| Compound | Case | Method | Remark | Isotropic hyperfine parameter a for In-115 [MHz] | Principal hyperfine parameter A$_{ii}$ of ¹¹⁵In (smallest in magnitude) [MHz] | A$_{mid}$(¹¹⁵In) (hyperfine principal value of intermediate magnitude) [MHz] | A$_{max}$(¹¹⁵In) (hyperfine principal value of largest magnitude) [MHz] |
|---|---|---|---|---|---|---|---|
| a-InGaO (In:Ga = 1:1) | In atom (neighbours O at 2.06, 2.11, 2.12, 2.28 and 2.37 Å; nearest metal In at 3.20 Å; 2.33 Å from the defect) at an O vacancy (charge +1; the missing O was bonded to 2 In and 1 Ga; nearest metals In at 2.1 Å, In at 2.3 Å, Ga at 3.3 Å, In at 3.4 Å and In at 3.6 Å) | r2SCAN | not checked against measurements; a learned potential made the glass; it may ionize in a larger cell; this method's Ga and In couplings were 30 to 70% too small in two measured radicals; the isotropic part lacks core polarization; this form is never the stable one in HSE06 | 501 | 493 | 494 | 517 |
| amorphous In-Ga-Zn oxide (In:Ga:Zn = 2:1:1) | In atom (neighbours O at 2.06, 2.08, 2.15 and 2.15 Å; nearest metal Ga at 2.97 Å; 2.15 Å from the defect) at an O vacancy (charge +1; the missing O was bonded to 1 In, 2 Ga and 1 Zn; nearest metals Ga at 1.8 Å, Ga at 1.9 Å, In at 2.2 Å, Zn at 2.2 Å and In at 3.7 Å) | r2SCAN | not checked against measurements; a learned potential made the glass; this method's Ga and In couplings were 30 to 70% too small in two measured radicals; the isotropic part lacks core polarization; this form is never the stable one in HSE06 | 711 | 685 | 688 | 760 |
| low-density non-crystalline InGaZnO$_{4}$ (mass density 5.24 g/cm³) | In atom (neighbours O at 2.07, 2.15, 2.21, 2.22, 2.24 and 2.27 Å; nearest metal Ga at 3.04 Å; 3.03 Å from the defect) at interstitial H (charge 0; as H on metal; nearest metals Zn at 1.7 Å, Zn at 1.8 Å, In at 3.0 Å, Zn at 3.1 Å and Ga at 3.5 Å) | HSE06 on r2SCAN geometries | a learned potential made the glass; the structure isn't a minimum in HSE06; this method's Ga and In couplings were 30 to 70% too small in two measured radicals; the isotropic part lacks core polarization; this form is never the stable one in HSE06 | -25.5 | -25.3 | -25.5 | -25.7 |
| a-InGaO (In:Ga = 2:1) | In atom (neighbours O at 2.11, 2.19, 2.21, 2.23, 2.25, 2.28 and 2.51 Å; nearest metal Ga at 3.02 Å; 3.18 Å from the defect) at interstitial H (charge 0; as H on metal; nearest metals In at 2.1 Å, Ga at 2.7 Å, In at 2.8 Å, In at 3.2 Å and Ga at 3.2 Å) | HSE06 on r2SCAN geometries | a learned potential made the glass; the structure isn't a minimum in HSE06; this method's Ga and In couplings were 30 to 70% too small in two measured radicals; the isotropic part lacks core polarization; this form is never the stable one in HSE06 | -29.3 | -28.8 | -29.3 | -29.8 |
| amorphous In$_{2}$O$_{3}$ | In atom (neighbours O at 2.12, 2.14, 2.18, 2.21, 2.22 and 2.29 Å; nearest metal In at 3.00 Å; 4.63 Å from the defect) at an O vacancy holding one H (charge 0; as H on metal; the missing O was bonded to 3 In; nearest metals In at 1.6 Å, In at 2.1 Å, In at 2.4 Å, In at 3.1 Å and In at 3.8 Å) | LAK on r2SCAN geometries | not checked against measurements; a learned potential made the glass; the isotropic part lacks core polarization; this form is never the stable one in HSE06 | 83.0 | 78.0 | 78.0 | 93.0 |
| a-InGaO (In:Ga = 1:2) | In atom (neighbours O at 2.12, 2.15, 2.19, 2.24 and 2.51 Å; nearest metal Ga at 2.97 Å; 3.71 Å from the defect) at an O vacancy (charge +1; the missing O was bonded to 1 In and 2 Ga; nearest metals Ga at 1.7 Å, In at 1.9 Å, Ga at 2.3 Å, In at 2.7 Å and Ga at 3.5 Å) | r2SCAN | not checked against measurements; a learned potential made the glass; this method's Ga and In couplings were 30 to 70% too small in two measured radicals; the isotropic part lacks core polarization; this form is never the stable one in HSE06 | 805 | 782 | 784 | 848 |
| amorphous In-Ga-Zn oxide (In:Ga:Zn = 2:1:2) | In atom (neighbours O at 2.05, 2.13, 2.17, 2.17 and 2.33 Å; nearest metal Ga at 2.99 Å; 4.63 Å from the defect) at an O vacancy holding one H (charge 0; as H on metal; the missing O was bonded to 3 In and 1 Ga; nearest metals Ga at 1.8 Å, In at 2.4 Å, In at 2.5 Å, In at 2.6 Å and Ga at 3.4 Å) | HSE06 on r2SCAN geometries | not checked against measurements; a learned potential made the glass; it may ionize in a larger cell; this method's Ga and In couplings were 30 to 70% too small in two measured radicals; the isotropic part lacks core polarization; this form is never the stable one in HSE06 | 165 | 164 | 165 | 167 |
| amorphous phase of In-Ga-Zn-O with 1:1:2 cation stoichiometry | In atom (neighbours O at 2.10, 2.10, 2.27 and 2.32 Å; nearest metal Zn at 2.84 Å; 1.92 Å from the defect) with the most spin in its sphere at an O vacancy (charge +1; the missing O was bonded to 1 In and 3 Zn; nearest metals Zn at 1.9 Å, In at 1.9 Å, Zn at 2.3 Å, Zn at 2.5 Å and Zn at 3.5 Å) | HSE06 on r2SCAN geometries | not checked against measurements; a learned potential made the glass; this method's Ga and In couplings were 30 to 70% too small in two measured radicals; the isotropic part lacks core polarization; this form is never the stable one in HSE06 | 3619 | 3530 | 3531 | 3796 |
| amorphous phase of In-Ga-Zn-O with 4:2:3 cation stoichiometry | In atom (neighbours O at 2.05, 2.08, 2.11, 2.20 and 2.22 Å; H at 2.18 Å; nearest metal Ga at 3.23 Å; 2.18 Å from the defect) at interstitial H (charge 0; as H on metal; nearest metals In at 2.0 Å, In at 2.2 Å, Ga at 2.3 Å, In at 2.5 Å and In at 3.3 Å) | r2SCAN | a learned potential made the glass; this method's Ga and In couplings were 30 to 70% too small in two measured radicals; the isotropic part lacks core polarization; this form is never the stable one in HSE06 | -162 | -159 | -161 | -168 |
| amorphous phase of In-Ga-Zn-O with 10:1:1 cation stoichiometry | In atom (neighbours O at 2.10, 2.11, 2.13, 2.15 and 2.22 Å; nearest metal In at 3.18 Å; 2.35 Å from the defect) at an O vacancy (charge +1; the missing O was bonded to 4 In; nearest metals In at 2.2 Å, In at 2.2 Å, In at 2.3 Å, In at 2.3 Å and In at 3.4 Å) | HSE06 on r2SCAN geometries | not checked against measurements; a learned potential made the glass; it may ionize in a larger cell; this method's Ga and In couplings were 30 to 70% too small in two measured radicals; the isotropic part lacks core polarization; this form is never the stable one in HSE06 | 268 | 257 | 257 | 288 |
| amorphous phase of In-Ga-Zn-O with 1:1:4 cation stoichiometry | In atom (neighbours O at 2.12, 2.15, 2.17, 2.20 and 2.25 Å; nearest metal Ga at 3.00 Å; 2.13 Å from the defect) at an O vacancy (charge +1; the missing O was bonded to 1 In, 1 Ga and 1 Zn; nearest metals Ga at 1.7 Å, In at 2.1 Å, Zn at 2.4 Å, In at 3.5 Å and In at 3.5 Å) | LAK on r2SCAN geometries | not checked against measurements; a learned potential made the glass; it may ionize in a larger cell; the isotropic part lacks core polarization; this form is never the stable one in HSE06 | 512 | 491 | 491 | 555 |
| a-InZnO (In:Zn = 1:3) | In atom (neighbours O at 2.03, 2.10, 2.13, 2.21 and 2.32 Å; nearest metal Zn at 2.90 Å; 2.37 Å from the defect) at an O vacancy (charge +1; the missing O was bonded to 1 In and 3 Zn; nearest metals Zn at 2.0 Å, Zn at 2.2 Å, In at 2.4 Å, Zn at 2.8 Å and Zn at 3.4 Å) | HSE06 on r2SCAN geometries | not checked against measurements; a learned potential made the glass; it may ionize in a larger cell; this method's Ga and In couplings were 30 to 70% too small in two measured radicals; the isotropic part lacks core polarization; this form is never the stable one in HSE06 | 123 | 115 | 116 | 136 |
| amorphous phase of In-Ga-Zn-O with 4:1:1 cation stoichiometry | In atom (neighbours O at 2.11, 2.12, 2.14, 2.19, 2.24 and 2.38 Å; nearest metal In at 3.13 Å; 4.39 Å from the defect) at an O vacancy holding one H (charge 0; as H on metal; the missing O was bonded to 3 In and 1 Zn; nearest metals In at 1.9 Å, Ga at 1.9 Å, In at 2.5 Å, In at 3.0 Å and Zn at 3.0 Å) | r2SCAN | not checked against measurements; a learned potential made the glass; the structure isn't a minimum in HSE06; it may ionize in a larger cell; this method's Ga and In couplings were 30 to 70% too small in two measured radicals; the isotropic part lacks core polarization; this form is never the stable one in HSE06 | 37.8 | 37.1 | 37.4 | 39.0 |
| amorphous phase of In-Ga-Zn-O with 1:2:1 cation stoichiometry | In atom (neighbours O at 2.07, 2.07, 2.13, 2.22, 2.40 and 2.47 Å; nearest metal Ga at 3.11 Å; 4.64 Å from the defect) at an O vacancy (charge +1; the missing O was bonded to 1 In and 2 Ga; nearest metals Ga at 1.6 Å, Ga at 2.8 Å, In at 2.8 Å, In at 2.9 Å and Zn at 3.2 Å) | LAK on r2SCAN geometries | not checked against measurements; a learned potential made the glass; the isotropic part lacks core polarization; this form is never the stable one in HSE06 | 119 | 118 | 118 | 120 |
| a-InGaO (In:Ga = 1:5) | In atom (neighbours O at 2.06, 2.09, 2.16, 2.17, 2.27 and 2.29 Å; nearest metal Ga at 2.92 Å; 6.08 Å from the defect) at an O vacancy holding one H (charge 0; as H on metal; the missing O was bonded to 3 Ga; nearest metals Ga at 1.8 Å, Ga at 2.1 Å, Ga at 2.3 Å, Ga at 3.2 Å and Ga at 3.3 Å) | LAK on r2SCAN geometries | not checked against measurements; a learned potential made the glass; it may ionize in a larger cell; the isotropic part lacks core polarization; this form is never the stable one in HSE06 | 47.9 | 47.0 | 47.3 | 49.4 |
| amorphous phase of In-Ga-Zn-O with 2:3:1 cation stoichiometry | In atom (neighbours O at 2.09, 2.11, 2.20, 2.25 and 2.32 Å; H at 2.00 Å; nearest metal In at 2.98 Å; 2.0 Å from the defect) at an O vacancy holding one H (charge 0; as H on metal; the missing O was bonded to 1 In and 2 Ga; nearest metals Ga at 1.8 Å, Ga at 1.9 Å, In at 2.2 Å, Ga at 3.5 Å and Ga at 3.8 Å) | HSE06 on r2SCAN geometries | not checked against measurements; a learned potential made the glass; this method's Ga and In couplings were 30 to 70% too small in two measured radicals; the isotropic part lacks core polarization; this form is never the stable one in HSE06 | -105 | -97.0 | -108 | -110 |